Computed values

Formula, Space group, System, Functional, Strain-induced change in total energy [meV per atom], Average in-plane stress (tensile positive) [GPa]
monoclinic MnFe4Ni11, No. 8, "+2.4% biaxial strain in the (010) plane, other dimensions held", MACE-MPA-0 (machine-learned potential), 15.64, 8.735